TASK predicts that an O vacancy near the interface of amorphous Al2O3 on amorphous InGaZn4O7 (0.2 Å into the amorphous Al2O3 from interface 1, at a site bonded to 1 Al + 1 Ga + 2 Zn) (remark: one site in one model; shallow levels aren't counted; a nearby site is lower; a lower state of another sort isn't counted; a lower structure may be missing) has a stable charge with the Fermi level at the VBM of amorphous InGaZn4O7 of 2 e and a stable charge with the Fermi level at the CBM of amorphous InGaZn4O7 of 0.00 e.